DFT results

CuMgCoO3 (P2_1/m, monoclinic), no spin; r²SCAN+U; ρ 5.58 g/cm3